compound, case, method, remark, final-state energy relative to the isolated neutral site and gas-phase H2 [eV]
O vacancy near the amorphous HfO2/amorphous SiO2 interface (model 2), "0.3 Å into the amorphous HfO2 from interface 1, total charge 0, reaction: the O vacancy + H2 → 2 H on its cations", RPBE, one path at one site in one model; the H2 is bound to the site; may include a change elsewhere in the stack; not checked against measurements, 0.24